Task: estimate the transition-state theory on RPBE//r²SCAN+rVV10 result for the reaction O-H* + TiF4 → O-TiF3* + HF (first ligand exchange) on (-111) surface of monoclinic HfO2, hydroxylated with 2.3 terminal and 2.3 bridging OH per nm² (simulation box cross-sectional area: 1.31 nm2) (remark: r2SCAN+rVV10 missed its lab check on barriers).
Answer: log10 of the rate constant (s⁻¹) for reaction from the adsorbed state at 100 °C 1.7, log10 of the rate constant (s⁻¹) for reaction from the adsorbed state at 200 °C 4.1, log10 of the rate constant (s⁻¹) for reaction from the adsorbed state at 300 °C 5.7 and log10 of the rate constant (s⁻¹) for reaction from the adsorbed state at 400 °C 6.7

Q: What does transition-state theory on ωB97M-V//r²SCAN+rVV10 give for the reaction O-H* + InMe3 → O-InMe2* + CH4 (first ligand exchange) on α-quartz SiO2(10-10) with 7.6 vicinal silanols per nm² (1.31 nm² cell) (remark: r2SCAN+rVV10 missed its lab check on barriers)?
A: The log10 of the rate constant in s⁻¹ from the adsorbed state at 300 °C is 8.0 and the log10 of the rate constant in s⁻¹ from the adsorbed state at 400 °C is 8.6.

Q: What does transition-state theory on HSE06-D3(BJ)//r²SCAN+rVV10 with a ωB97M-V cluster correction give for the reaction Si-H* + Ti(C5Me5)(OMe)3 → Si-Ti(C5Me5)(OMe)2* + MeOH (ligand exchange on a hydrogen-ended surface) on Si(100)-(2×1):H (one H per dimer atom) (simulation box cross-sectional area: 1.18 nm2) (remark: not checked against measurements; the products lie above the transition state; the saddle may be that of another motion)?
A: The log10 of the rate constant (s⁻¹) for reaction from the adsorbed state at 100 °C is -5.7, the log10 of the rate constant (s⁻¹) for reaction from the adsorbed state at 200 °C is -1.8, the log10 of the rate constant (s⁻¹) for reaction from the adsorbed state at 300 °C is 0.7 and the log10 of the rate constant (s⁻¹) for reaction from the adsorbed state at 400 °C is 2.5.

Task: estimate the transition-state theory on HSE06-D3(BJ)//r²SCAN+rVV10 with a ωB97M-V cluster correction result for the reaction F* + H* → HF(g) (recombinative desorption) at the two atoms of one dimer (Ge-F and Ge-H) on otherwise H-covered Ge(001)-2×1 (2.56 nm² cell) (remark: r2SCAN+rVV10 missed its lab check on barriers).
Answer: log10(k/s⁻¹) at 300 °C -3.6, log10(k/s⁻¹) at 400 °C -1.1 and log10(k/s⁻¹) at 500 °C 0.7

Q: What does transition-state theory on rev-vdW-DF2//r²SCAN+rVV10 give for the etch step (*N)2(*NH)Si(OH) + HF(g) + H2O(g) → (*N)2SiF(OH)···*NH2 + H2O(g) (HF adding across the Si-N back bond (to *NH), with H2O as the proton's relay) on NH2/NH-terminated β-Si3N4(0001) (6.0 NH2/nm², 6.0 NH/nm²) (simulation box with 1.50 nm² in-plane area) (remark: r2SCAN+rVV10 missed its lab check on barriers; a proton is already shared or passed in the adsorbed state; the products lie above the transition state)?
A: The log10 of the rate constant in s⁻¹ for reaction from the adsorbed state at 25 °C is -9.1, the log10 of the rate constant in s⁻¹ for reaction from the adsorbed state at 250 °C is -0.2 and the log10 of the rate constant in s⁻¹ for reaction from the adsorbed state at 600 °C is 4.6.

Q: What does transition-state theory on RPBE//r²SCAN+rVV10 give for the etch step *OH + *OH → *O + H2O(g) (H2O forming from OH and a neighbouring OH; once the site has reacted with 2 HCl) on clean α-Al2O3(1-102) surface (simulation box with 1.22 nm² in-plane area) (remark: not checked against measurements; the initial surface may have a lower form; the products lie above the transition state)?
A: The log10 of the barrier-crossing rate constant in s⁻¹ at 25 °C is -6.7, the log10 of the barrier-crossing rate constant in s⁻¹ at 250 °C is 2.0 and the log10 of the barrier-crossing rate constant in s⁻¹ at 600 °C is 6.6.